Simulation summary

At the GGA-PBEsol level, rhombohedral Ca2Ni3Sn [R-3m, #166] shows an elastic constant C33 of 167.0 GPa, an elastic constant C44 of 27.94 GPa, a Drude plasma energy (mean over directions) of 4.115 eV, a Drude plasma energy (in the basal plane) of 3.287 eV, a Drude plasma energy (along c) of 5.404 eV and a resistivity times mean free path, ρλ (mean over directions) of 12.96 10⁻¹⁶ Ω m².

According to rVV10, ZrMo3Se2Te6 [P3m1] has an elastic constant C33 of 49.64 GPa, an elastic constant C44 of 10.98 GPa and a Poisson's ratio (Hill average) of 0.310.

At the GGA-PBEsol level, HfCo2ZnGe2 [P-3m1] shows an elastic constant C33 of 228.9 GPa, an elastic constant C44 of 69.44 GPa, a Drude plasma energy (mean over directions) of 3.695 eV, a Drude plasma energy (in the basal plane) of 3.650 eV, a Drude plasma energy (along c) of 3.782 eV and a resistivity times mean free path, ρλ (mean over directions) of 11.50 10⁻¹⁶ Ω m².

At the GGA-PBEsol level, hexagonal Sc2Te [P6_3mc, #186] shows an elastic constant C33 of 102.1 GPa, an elastic constant C44 of 34.73 GPa, a Poisson's ratio (Hill average) of 0.321, a longitudinal speed of sound in a polycrystal of 4.394 km/s, a transverse speed of sound in a polycrystal of 2.257 km/s and an elastic Debye temperature of 256.5 K.

According to LDA, rhombohedral BiGeSbSe4 [R3m, #160] has an elastic constant C33 of 61.65 GPa, an elastic constant C44 of 40.59 GPa and a Poisson's ratio (Hill average) of 0.233.

At the HSE level, tetragonal Ta2Pt3 [I4/mmm, #139] shows an elastic constant C33 of 431.3 GPa, an elastic constant C44 of 132.9 GPa, a Poisson's ratio (Hill average) of 0.301, a longitudinal speed of sound in a polycrystal of 4.585 km/s, a transverse speed of sound in a polycrystal of 2.444 km/s and an elastic Debye temperature of 323.2 K.

At the GGA-PBEsol level, trigonal VNb3CN3 [P3m1, #156] shows an elastic constant C33 of 809.2 GPa, an elastic constant C44 of 183.4 GPa, a Poisson's ratio (Hill average) of 0.246, a longitudinal speed of sound in a polycrystal of 8.700 km/s, a transverse speed of sound in a polycrystal of 5.050 km/s and an elastic Debye temperature of 767.7 K.

According to GGA-PBEsol, trigonal BaCaCu2P2 [P-3m1, #164] has an elastic constant C33 of 94.66 GPa, an elastic constant C44 of 44.63 GPa, a Poisson's ratio (Hill average) of 0.245, a longitudinal speed of sound in a polycrystal of 5.152 km/s, a transverse speed of sound in a polycrystal of 2.996 km/s and an elastic Debye temperature of 364.6 K.

According to GGA-PBEsol, trigonal BaVBiO6 [P312, #149] has an elastic constant C33 of 86.07 GPa, an elastic constant C44 of 28.37 GPa, a Poisson's ratio (Hill average) of 0.361, a longitudinal speed of sound in a polycrystal of 4.468 km/s, a transverse speed of sound in a polycrystal of 2.085 km/s and an elastic Debye temperature of 280.5 K.

According to GGA-PBEsol, tetragonal Ta2Zr2Ru [I4/mmm, #139] has an elastic constant C33 of 110.5 GPa, an elastic constant C44 of 78.41 GPa, a Drude plasma energy (mean over directions) of 4.636 eV, a Drude plasma energy (in the basal plane) of 5.275 eV, a Drude plasma energy (along c) of 2.973 eV and a resistivity times mean free path, ρλ (mean over directions) of 9.505 10⁻¹⁶ Ω m².

According to GGA-PBEsol, Ta4NbN5 [P-6m2] has an elastic constant C33 of 849.3 GPa, an elastic constant C44 of 251.2 GPa, a Poisson's ratio (Hill average) of 0.214, a longitudinal speed of sound in a polycrystal of 7.092 km/s, a transverse speed of sound in a polycrystal of 4.277 km/s and an elastic Debye temperature of 640.3 K.

According to GGA-PBEsol, hexagonal Nb4AlC2P [P-6m2, #187] has an elastic constant C33 of 317.8 GPa, an elastic constant C44 of 171.3 GPa, a Poisson's ratio (Hill average) of 0.237, a longitudinal speed of sound in a polycrystal of 7.446 km/s, a transverse speed of sound in a polycrystal of 4.374 km/s and an elastic Debye temperature of 600.8 K.

At the SOGGA level, BaSr2AlO [P4/mmm] shows an elastic constant C33 of 76.65 GPa, an elastic constant C44 of 27.89 GPa, a Poisson's ratio (Hill average) of 0.249, a longitudinal speed of sound in a polycrystal of 4.178 km/s, a transverse speed of sound in a polycrystal of 2.414 km/s and an elastic Debye temperature of 262.8 K.

According to GGA-PBEsol, tetragonal Zn4SSe3 [P-4m2, #115] has an elastic constant C33 of 92.14 GPa, an elastic constant C44 of 40.64 GPa, a Poisson's ratio (Hill average) of 0.310, a longitudinal speed of sound in a polycrystal of 4.609 km/s, a transverse speed of sound in a polycrystal of 2.417 km/s and an elastic Debye temperature of 289.1 K.

According to rVV10, trigonal MnPd2O6 [P-31m, #162] has an elastic constant C33 of 50.64 GPa, an elastic constant C44 of 15.52 GPa, a largest spin moment on one atom of 2.538 μB and a Poisson's ratio (Hill average) of 0.250.

According to GGA-PBEsol, tetragonal Ni4Zn3Al [I4/mmm, #139] has an elastic constant C33 of 207.9 GPa, an elastic constant C44 of 120.5 GPa, a Poisson's ratio (Hill average) of 0.309, a longitudinal speed of sound in a polycrystal of 5.762 km/s, a transverse speed of sound in a polycrystal of 3.031 km/s and an elastic Debye temperature of 446.7 K.

According to GGA-PBEsol, Ta3N2 [R-3c] has an elastic constant C33 of 476.2 GPa, an elastic constant C44 of 153.4 GPa, a Poisson's ratio (Hill average) of 0.301, a longitudinal speed of sound in a polycrystal of 5.732 km/s, a transverse speed of sound in a polycrystal of 3.059 km/s and an elastic Debye temperature of 443.1 K.

According to rVV10, trigonal Zr3Sn2S5Se5 [P3m1, #156] has an elastic constant C33 of 39.37 GPa, an elastic constant C44 of 8.91 GPa and a Poisson's ratio (Hill average) of 0.259.

At the rVV10 level, rhombohedral Na2ScO6I [R-3, #148] shows an elastic constant C33 of 197.2 GPa, an elastic constant C44 of 52.60 GPa, a Poisson's ratio (Hill average) of 0.275, a longitudinal speed of sound in a polycrystal of 6.896 km/s, a transverse speed of sound in a polycrystal of 3.843 km/s and an elastic Debye temperature of 555.4 K.

According to GGA-PBEsol, tetragonal YGeTe [P4/nmm, #129] has an elastic constant C33 of 99.06 GPa, an elastic constant C44 of 34.08 GPa, a Drude plasma energy (mean over directions) of 5.185 eV, a Drude plasma energy (in the basal plane) of 5.899 eV, a Drude plasma energy (along c) of 3.323 eV and a resistivity times mean free path, ρλ (mean over directions) of 13.83 10⁻¹⁶ Ω m².

According to GGA-PBEsol, rhombohedral SrAg4P2 [R-3m, #166] has an elastic constant C33 of 104.1 GPa, an elastic constant C44 of 26.08 GPa, a Poisson's ratio (Hill average) of 0.353, a longitudinal speed of sound in a polycrystal of 3.939 km/s, a transverse speed of sound in a polycrystal of 1.877 km/s and an elastic Debye temperature of 235.5 K.

At the GGA-PBEsol level, hexagonal Ni6InSb [P-6m2, #187] shows an elastic constant C33 of 328.1 GPa, an elastic constant C44 of 57.06 GPa, a Poisson's ratio (Hill average) of 0.329, a longitudinal speed of sound in a polycrystal of 5.371 km/s, a transverse speed of sound in a polycrystal of 2.714 km/s and an elastic Debye temperature of 391.3 K.

According to GGA-PBEsol, tetragonal Mg2La3Ag [P4/mmm, #123] has an elastic constant C33 of 47.63 GPa, an elastic constant C44 of 30.42 GPa, a Drude plasma energy (mean over directions) of 3.426 eV, a Drude plasma energy (in the basal plane) of 3.561 eV, a Drude plasma energy (along c) of 3.139 eV and a resistivity times mean free path, ρλ (mean over directions) of 15.37 10⁻¹⁶ Ω m².

According to GGA-PBEsol, tetragonal TaMoCo6 [P4/mmm, #123] has an elastic constant C33 of 440.0 GPa, an elastic constant C44 of 194.0 GPa, a Poisson's ratio (Hill average) of 0.263, a longitudinal speed of sound in a polycrystal of 6.551 km/s, a transverse speed of sound in a polycrystal of 3.715 km/s and an elastic Debye temperature of 547.5 K.

At the GGA-PBEsol level, hexagonal HfNbCN [P-6m2, #187] shows an elastic constant C33 of 589.0 GPa, an elastic constant C44 of 128.7 GPa, a Poisson's ratio (Hill average) of 0.259, a longitudinal speed of sound in a polycrystal of 6.813 km/s, a transverse speed of sound in a polycrystal of 3.886 km/s and an elastic Debye temperature of 573.9 K.

According to HSE, hexagonal LaNi2Al3 [P6/mmm, #191] has an elastic constant C33 of 189.1 GPa, an elastic constant C44 of 68.32 GPa, a Poisson's ratio (Hill average) of 0.257, a longitudinal speed of sound in a polycrystal of 5.891 km/s, a transverse speed of sound in a polycrystal of 3.368 km/s and an elastic Debye temperature of 434.8 K.

At the GGA-PBEsol level, hexagonal PdCu2Sn2 [P-6m2, #187] shows an elastic constant C33 of 227.8 GPa, an elastic constant C44 of 25.27 GPa, a Poisson's ratio (Hill average) of 0.371, a longitudinal speed of sound in a polycrystal of 4.164 km/s, a transverse speed of sound in a polycrystal of 1.886 km/s and an elastic Debye temperature of 243.0 K.

At the GGA-PBEsol level, tetragonal LaHgPO [P4/nmm, #129] shows an elastic constant C33 of 86.01 GPa, an elastic constant C44 of 20.10 GPa, a Poisson's ratio (Hill average) of 0.313, a longitudinal speed of sound in a polycrystal of 3.762 km/s, a transverse speed of sound in a polycrystal of 1.962 km/s and an elastic Debye temperature of 244.4 K.

According to HSE, tetragonal VCuZn6 [P4/mmm, #123] has an elastic constant C33 of 136.4 GPa, an elastic constant C44 of 78.88 GPa, a Poisson's ratio (Hill average) of 0.279, a longitudinal speed of sound in a polycrystal of 4.840 km/s, a transverse speed of sound in a polycrystal of 2.680 km/s and an elastic Debye temperature of 369.7 K.

According to GGA-PBEsol, tetragonal MgMoPd6 [P4/mmm, #123] has an elastic constant C33 of 258.9 GPa, an elastic constant C44 of 110.8 GPa, a Poisson's ratio (Hill average) of 0.295, a longitudinal speed of sound in a polycrystal of 5.340 km/s, a transverse speed of sound in a polycrystal of 2.879 km/s and an elastic Debye temperature of 390.5 K.

At the GGA-PBEsol level, tetragonal K2NaLiTe2 [P-4m2, #115] shows an elastic constant C33 of 29.51 GPa, an elastic constant C44 of 9.37 GPa, a Poisson's ratio (Hill average) of 0.273, a longitudinal speed of sound in a polycrystal of 3.245 km/s, a transverse speed of sound in a polycrystal of 1.812 km/s and an elastic Debye temperature of 189.4 K.

At the GGA-PBEsol level, tetragonal CuAlBr4 [I-4, #82] shows an elastic constant C33 of 21.72 GPa, an elastic constant C44 of 11.67 GPa, a Poisson's ratio (Hill average) of 0.192, a longitudinal speed of sound in a polycrystal of 2.167 km/s, a transverse speed of sound in a polycrystal of 1.338 km/s and an elastic Debye temperature of 143.6 K.